According to MACE-MPA-0 (machine-learned potential), trigonal NaCsPH (space group P3m1) has a volume of 27.6 A^3/atom.
At the rVV10 level, monoclinic TiHf3S5Se3 (space group Cm) shows a volume of 23.1 A^3/atom.
According to vdW-DF3-opt1, rhombohedral MoLi3O3F3 (space group R3) has a volume of 10.1 A^3/atom.
According to HSE06, MgPb2HgSe4 (space group I-42m) has a volume of 33.6 A^3/atom.